[optB88-vdW] WTa2Si2(100) surface (P4/mbm), 13.1 Å slab: density of electronic states g(E) within roughly 0.2 eV on either side of the Fermi level = 0.416 states/eV per atom
[PBEsol] WCo5Pt6 (Cmmm), (010) surface, 5.7 Å film: density of electronic states g(E) within roughly 0.2 eV on either side of the Fermi level = 1.379 states/eV per atom, spin polarization near EF = -62.53 %, highest spin magnetic moment among all atomic sites = 1.923 Bohr magnetons
[LDA] HgSnBi2 (Fm-3m) (remark: doubtful): density of electronic states g(E) within roughly 0.2 eV on either side of the Fermi level = 0.651 states/eV per atom, average Fermi velocity = 8.196 10⁵ m/s
[PBEsol] InCuAu3(001) surface (P2_1/c), 4.2 Å slab: density of electronic states g(E) within roughly 0.2 eV on either side of the Fermi level = 0.314 states/eV per atom
[HSEsol] MoAl (P4/nmm): density of electronic states g(E) within roughly 0.2 eV on either side of the Fermi level = 0.356 states/eV per atom, average Fermi velocity = 5.922 10⁵ m/s
[HSE06] Al8W3, film with its surfaces parallel to the (100) planes, ~13 Å slab cut parallel to the {320} planes of the tetragonal parent structure: density of electronic states g(E) within roughly 0.2 eV on either side of the Fermi level = 0.351 states/eV per atom
[HSE06] CoIrTi4 (P4/mmm): density of electronic states g(E) within roughly 0.2 eV on either side of the Fermi level = 0.460 states/eV per atom, spin polarization near EF = 5.37 %, highest spin magnetic moment among all atomic sites = 1.613 Bohr magnetons
[HSE06] AlCo2Mo(110) surface (P4/mmm), 3.8 Å slab: density of electronic states g(E) within roughly 0.2 eV on either side of the Fermi level = 0.577 states/eV per atom